Al3Sn2F17 (C2/m) by r2SCAN meta-GGA (remark: the crystal is unstable) -> F2 release energy 3.93 eV per molecule
tetragonal stannic fluoride (No. 139) by r2SCAN meta-GGA -> F2 release energy 5.39 eV per molecule, mass of F2 liberated in step 1 per unit mass of starting material 9.8 %